Compound	System	Theory	Effective coordination number of Ta	Mean bond length of Ta [Å]	Effective coordination number of Hf	Mean bond length of Hf [Å]	Effective coordination number of Zr	Mean bond length of Zr [Å]
Hf0.5Zr0.5O2 with the monoclinic P21/c structure and dual cation substitution by Mg (6.25%) and Ta (12.5%)	no applied stress, one SQS realization with cell contents Hf13Zr13Ta4Mg2O64	r²SCAN+rVV10	6.3	2.032	6.7	2.123	6.7	2.134